Simulation summary

A nanosheet of ordered In₀.₅Ga₀.₅Se [P3m1] (1 layer) was studied in r2SCAN+D4 (remark: doubtful), where its electron affinity equals 4.28 eV. Within r²SCAN, the (010) surface of TiHf₂C₃ [Cmmm] (20.3 Å film) is found to have a density of states within about 0.2 eV of the Fermi level of 0.119 states/eV per atom. MnP-type PdGe [Pnma] was studied in PBE, where its density of states within about 0.4 eV of the Fermi level equals 0.286 states/eV per atom. The (010) surface of Ga₂InP₃ [Imm2] (17.7 Å film) was studied in revPBE, where its theoretical band gap equals 0.94 eV. ordered HfGe₀.₅Si₀.₅O₄ [C2] was studied in PBEsol, where its density equals 3.408 g/cm³, its mean distance to the nearest neighbour equals 1.722 Å and its mean distance from Hf to its 4 nearest neighbours equals 1.923 Å. Within PBE, the (11-20) surface of InGaMgO4 [R3m] (5.0 Å film) is found to have an ionization energy of 5.85 eV. Within PBEsol, the (11-20) surface of GeSiC [P3m1] (8.3 Å film) is found to have a surface energy of 1.11 J/m2. Within PBE+D4, the (110) surface of zinc-blende CdSe (8.6 Å film) is found to have an ionization energy of 5.72 eV. In experiments on CdSe (wurtzite, P63mc), the ionisation energy is 6.62 eV ((110) face, photothreshold). Within r²SCAN, the (101̄0) surface of AlN (10.8 Å film) is found to have a theoretical band gap of 3.11 eV. When bulk AlN (adamantine, P63mc) is measured, the band gap is 6.2 eV (300 K). Within PBE+D3, the (110) surface of B2 MgAu [Pm-3m] (6.9 Å film) is found to have a theoretical band gap of 0.00 eV. ordered Hf₀.₅Ti₀.₅W₂ [F4̄3m] was studied in revPBE, where its density of states within about 0.4 eV of the Fermi level equals 0.476 states/eV per atom. CuNi3Zn4 [I4/mmm] was studied in PET-OMat-S (machine-learned potential), where its formation energy equals -0.21 eV/atom.